Task: estimate the r²SCAN+SOC result for SnCSe4 [No. 12].
Answer: computed bandgap 0.0 eV

Q: What does Stillinger-Weber (force field) give for Hg2SSe [P-4m2] (+1% uniaxial strain along [001], other dimensions held) (remark: without LO-TO splitting)?
A: The ω_max(Γ) is 335 cm⁻¹.